First-principles data

Task: estimate the hybrid DFT (HSE06) result for a neutral Lu monovacancy (11-fold site) in monoclinic Lu4B3C4 [No. 10] (44 atoms per supercell, pure elements as reference) (remark: doubtful: it includes the strain energy of another functional's geometry).
Answer: E_f 6.36 eV

Task: estimate the DFT (PBEsol) result for a neutral Ga monovacancy (site 3 of 6) in monoclinic Ga6N5Sb [No. 6] (24 atoms per supercell, pure elements as reference).
Answer: E_f -0.44 eV